{"compound": "Sc5TiN4", "space_group": "#12", "method": "r2SCAN", "density ρ [g/cm³]": 4.05, "E_hull (compound itself excluded from the hull) [meV atom⁻¹]": 88, "crystal binding energy relative to isolated atoms [eV atom⁻¹]": 6.07, "DOS at EF [per eV per atom]": 0.35}
{"compound": "Cd2SnSe4", "space_group": "#82", "method": "r2SCAN+rVV10", "density ρ [g/cm³]": 5.55, "E_hull (compound itself excluded from the hull) [meV atom⁻¹]": 13, "crystal binding energy relative to isolated atoms [eV atom⁻¹]": 3.01}